[r2SCAN] BaRu2P2 (I4/mmm): formation energy from the elements = -1.08 eV per atom
[PBEsol] tribarium silicate (I4/mcm): formation energy from the elements = -2.98 eV per atom
[r2SCAN] tribasic sodium phosphate (I-43m): formation energy from the elements = -2.29 eV per atom; vs measured: Na3PO4 (tetragonal, P-421c): formation enthalpy -1916.9 kJ/mol (298 K)
[r2SCAN] Ir3Si (I4/mcm): formation energy from the elements = -0.40 eV per atom; vs measured: formation enthalpy -36.7 kcal/mol (298 K)
[r2SCAN+rVV10] MoCa6H12 (R-3): formation energy from the elements = -0.54 eV per atom
[r2SCAN] MoNbAs2S4 (P2/m): formation energy from the elements = -0.78 eV per atom
[PBE] La3Ba (Pm-3m): formation energy from the elements = 0.15 eV per atom
[r2SCAN+rVV10] PdSr (Pm-3m): formation energy from the elements = -0.51 eV per atom
[r2SCAN+rVV10] InSnF7 (P21): formation energy from the elements = -2.77 eV per atom
[HSE06] BaMg2BiSb (P3m1): formation energy from the elements = -0.85 eV per atom
[r2SCAN] Ga5IrTi3 (P-62m): formation energy from the elements = -0.54 eV per atom
[r2SCAN+rVV10] gallium antimonate (P21/c): formation energy from the elements = -1.87 eV per atom